r2SCAN+rVV10 predicts that an O atom (bonded to C and Si; O-C 1.41 Å, O-Si 1.68 Å) of intact adsorbed Si(OEt)4 on amorphous HfO2 surface with OH at an areal density of 6.7 nm⁻² (at a coverage of 0.84/nm²) (remark: one small patch, and a learned potential made the glass; a bond of the surface opens) has a z coordinate relative to the highest non-hydrogen atom of the slab without adsorbate of 1.2 Å.
r2SCAN+rVV10 gives a C atom (bonded to N and 2 C; C-N 1.35 Å, C-C 1.41 to 1.43 Å) of intact adsorbed benzotriazole on clean (110) surface of RuAl (at a coverage of 1.00/nm²) a z coordinate relative to the highest non-hydrogen atom of the slab without adsorbate of 2.5 Å.
r2SCAN+rVV10 predicts that a C atom (in C5MoO5; bonded to O and Mo; C-O 1.15 Å, C-Mo 1.97 Å) of the adsorbed product of the step Mo(CO)6 → Mo(CO)5* + CO on β-Si3N4(0001) with 6.0 NH2 and 6.0 NH per nm² (coverage 0.67 per nm²) (remark: the product may have lower forms) has a z coordinate relative to the highest non-hydrogen atom of the slab without adsorbate of 4.3 Å.
r2SCAN+rVV10 predicts that a Cl atom (in CHCl3MoO2; bonded to Mo; Cl-Mo 2.26 Å) of the adsorbed product of the step O-MoCl4* + HCOOH → O-MoCl3(O2CH)* + HCl (earlier: MoCl5 binds at O-H and loses Cl as HCl) on α-cristobalite SiO2 (101) with silanol number αOH = 4.9 nm⁻² (single silanols) (at a coverage of 0.61/nm²) (remark: the product may have lower forms) has a z coordinate relative to the highest non-hydrogen atom of the slab without adsorbate of 2.2 Å.
r2SCAN+rVV10 predicts that a C atom (bonded to O and Co; C-O 1.14 Å, C-Co 1.80 Å; one of 2 alike) of intact adsorbed Co(CO)3(NO) on Si-terminated bare CoSi2(111) surface (outermost trilayer Si-Co-Si) (at a coverage of 0.91/nm²) (remark: at best metastable, as a reacted form is lower) has a z coordinate relative to the highest non-hydrogen atom of the slab without adsorbate of 2.8 Å.
r2SCAN+rVV10 predicts that a C atom (bonded to 3 F and C; C-F 1.34 to 1.35 Å, C-C 1.52 Å) of intact adsorbed hexafluoroacetylacetone (enol) on bare Rh(111) (coverage 1.01 per nm²) has a z coordinate relative to the highest non-hydrogen atom of the slab without adsorbate of 3.1 Å.
r2SCAN+rVV10 gives an F atom (bonded to Mo, and to Ru of the surface; F-Mo 2.10 Å, F-surface Ru 2.19 Å; one of 2 alike) of intact adsorbed MoF6 on adsorbate-free Ru(0001) (at a coverage of 0.99/nm²) (remark: at best metastable, as a reacted form is lower) a z coordinate relative to the highest non-hydrogen atom of the slab without adsorbate of 2.1 Å.
r2SCAN+rVV10 predicts that a Cl atom (bonded to Si, and to Ti of the surface; Cl-Si 2.17 Å, Cl-surface Ti 2.64 Å) of intact adsorbed Si2Cl6 on clean (001)-oriented C54 TiSi2 surface (at a coverage of 0.64/nm²) (remark: the thin slab distorts; the surface is metastable, as it has a lower form; partly dissociated, with a bond stretched by over 18%; at best metastable, as a reacted form is lower; a bond of the surface opens) has a z coordinate relative to the highest non-hydrogen atom of the slab without adsorbate of 2.6 Å.
r2SCAN+rVV10 predicts that a Cl atom (bonded to Hf; Cl-Hf 2.36 Å) of intact adsorbed HfCl4 on bare amorphous Al2O3 (coverage 0.90 per nm²) (remark: one small patch, and a learned potential made the glass; at best metastable, as a reacted form is lower) has a z coordinate relative to the highest non-hydrogen atom of the slab without adsorbate of 1.7 Å.
r2SCAN+rVV10 predicts that a Cl atom (in Cl5Si2; bonded to Si; Cl-Si 2.12 Å; one of 3 alike) of reacted Si2Cl6 (split into Cl5Si2 (on Cu) and Cl (on Cu)) on bare Cu(111) (coverage 1.14 per nm²) (remark: other products may be lower) has a z coordinate relative to the highest non-hydrogen atom of the slab without adsorbate of 3.0 Å.
r2SCAN+rVV10 predicts that an N atom (in C2H6N; bonded to 2 C, and to Si of the surface; N-C 1.46 Å, N-surface Si 1.71 Å) of reacted Sn(NMe2)4 (split into C4H12Cl2N2Sn (with Cl2 from the slab, with no bond to the surface) and 2 × C2H6N (on Si)) on Si(100)-(2×1), with one Cl on each dimer atom (coverage 0.85 per nm²) (remark: other products may be lower) has a z coordinate relative to the highest non-hydrogen atom of the slab without adsorbate of -0.2 Å.
r2SCAN+rVV10 gives a C atom (bonded to 3 F and C; C-F 1.34 to 1.35 Å, C-C 1.51 Å) of intact adsorbed hexafluoroacetylacetone (enol) on bare W(110) (coverage 0.88 per nm²) a z coordinate relative to the highest non-hydrogen atom of the slab without adsorbate of 3.2 Å.
r2SCAN+rVV10 predicts that a Hf atom (in HfI3; bonded to 3 I, and to 2 O and 2 Ir of the surface) of reacted HfI4 (split into HfI3 (on Ir and O) and I (on Ir)) on Ir(111) slab with a p(2×2) array of O adatoms in threefold fcc positions (¼ monolayer) (at a coverage of 0.98/nm²) (remark: other products may be lower) has a z coordinate relative to the highest non-hydrogen atom of the slab without adsorbate of 1.4 Å.
r2SCAN+rVV10 predicts that a C atom (bonded to O and W, and to 3 Mo of the surface; C-O 1.36 Å, C-W 2.46 Å, C-surface Mo 2.03 to 2.30 Å; one of 2 alike) of intact adsorbed W(CO)6 on adsorbate-free Mo(110) (at a coverage of 0.89/nm²) (remark: partly dissociated, with a bond stretched by over 18%) has a z coordinate relative to the highest non-hydrogen atom of the slab without adsorbate of 1.4 Å.